Calculated properties

| Crystal | Symmetry | Case | Functional | Volume [Å³ per atom] |
|---|---|---|---|---|
| Si5C | #10 | under biaxial strain of -1.5% in the (001) plane | GFN1-xTB (tight binding) | 17.5 |